We ran PBEsol on RuCo₄Ni₂ (Cm) (+1.6% biaxial strain in the (010) plane) and found that its density of states N(E) averaged over approximately E_F ± 0.2 eV is 1.291 states/eV per atom, its spin polarisation of the electronic states near the Fermi level is -34.45 %, its highest spin moment of any atom is 1.640 μ_B and its mean in-plane normal stress in the tension-positive convention is 6.584 GPa.

We ran MACE-MPA-0 (machine-learned potential) on zincblende InSb (F-43m) (+1% uniaxial strain along [110]) and found that its E_strained − E_unstrained is 0.505 meV per atom and its uniaxial stress (tension positive) is 0.446 GPa.

When BaTe₂ (I4/mcm) (+2% biaxial strain in the (001) plane, other dimensions held) is calculated with PBEsol, the effective mass of electrons is 0.34 mₑ.

When WRuIrCo (Pmmm) is calculated with MACE-MPA-0 (machine-learned potential) (remark: without LO-TO splitting), the ω_max(Γ) is 203 cm-1.

We ran rVV10 on Pb2TiRuO6 (P4/mmm) and found that its density of states N(E) averaged over approximately E_F ± 0.2 eV is 0.354 states/eV per atom and its spin polarisation of the electronic states near the Fermi level is 20.57 %.

We ran r²SCAN on TaWCr2P4 (Amm2) and found that its lattice constant a is 3.164 Å, its cell length b is 6.260 Å, its lattice constant c is 11.07 Å, its calculated density is 8.980 g/cm³, its average nearest-neighbour interatomic distance is 2.375 Å and its shortest Cr nearest-neighbour distance is 2.339 Å.

We ran LDA (VWN) on B2 MnPd (Pm-3m) (+2% uniaxial strain along [001], other dimensions held) and found that its density of states N(E) averaged over approximately E_F ± 0.4 eV is 0.624 states/eV per atom and its highest spin moment of any atom is 3.726 μ_B. Experimentally, unstrained MnPd (P4/mmm) has an ordered moment of 4.4 μB (for Mn, neutron diffraction).

When Ba₂HfSnTe₆ (P-3m1) (at 3 GPa) is calculated with optB86b-vdW, the density of states N(E) averaged over approximately E_F ± 0.2 eV is 0.425 states/eV per atom.